Computed values

Nb and Si on each other's sites in Ti3P-type Nb$_{3}$Si (charge: 0) was studied in DFT-r2SCAN, where its energy required to interchange two atoms on nearby lattice sites equals 3.24 eV.

The (112) surface of Sr2CuWO6 (I4/m) (ending in half a plane of O over O) was studied in DFT-r2SCAN, where its μ$_{loc}$ (topmost Cu atoms) equals 0.61 μ_B.